DFT results

When IrO₂ (100) with an YF₃ (010) overlayer is calculated with r2SCAN+rVV10 (remark: this method missed its lab check), the electronic permittivity of the film along the normal is 2.59.

We ran r2SCAN+rVV10 with HSE06 band edges on Pm-3m TmIn3(110) on I-42d CuInSe2(110) (remark: this method failed a lab check: a barrier's change between two metals on one substrate; 4f levels left out) and found that its electron barrier is -0.15 eV and its hole barrier is 0.89 eV.

When P42/mnm MoO2(100) on Pmn21 Cu2HgSiS4(010) is calculated with r2SCAN+rVV10 (remark: this method failed a lab check: work of separation), the work of separation is 0.40 J/m².

When Pb in place of Ge or Si at the interface of Si0.5Ge0.5 on Si(111) (1.95×10¹⁴ per cm²) is calculated with HSE06 (remark: the alloy is an ordered stand-in), the energy relative to the main interface site (in place of Si, in the interior of Si) is 0.05 eV, the energy relative to the main interface site (in place of Si, in the first atomic layer of Si) is 0.00 eV and the energy relative to the main interface site (in place of Ge, in the interior of Si0.5Ge0.5) is 0.08 eV.